First-principles data

Task: estimate the HSE06-D3(BJ)//r²SCAN+rVV10 with a CCSD(T) cluster correction result for the etch step (*Si)Si(OH)3 + HF(g) → *SiH + SiF(OH)3(g) (HF breaking the last Si-Si back bond) on Si(111), with one H on each top Si atom (1.15 nm² cell) (remark: r2SCAN+rVV10 missed its lab check on barriers).
Answer: activation barrier (from the adsorbed state) 1.88 eV, transition-state energy (relative to the separated reactants) 1.41 eV and reverse barrier (from the adsorbed products) 2.95 eV

Task: estimate the RPBE//r²SCAN+rVV10 result for the reaction O-Hf(MeCp)2(OMe)* + O3 → O-Hf(MeCp)(OMe)(MeCpO3)* (oxidant's insertion; following O-H* + Hf(MeCp)2Me(OMe) → O-Hf(MeCp)2(OMe)* + CH4; the grafted Hf is bonded to one O of the surface) on alpha-cristobalite SiO2 (101) surface, single silanol coverage 4.9 /nm² (1.63 nm² supercell) (remark: not checked against measurements; one determinant describes ozone poorly).
Answer: activation barrier (from an intermediate) 0.11 eV, transition-state energy (relative to the separated reactants) -0.09 eV, reverse barrier 0.25 eV and overall barrier (largest rise from any state to a later one) 0.24 eV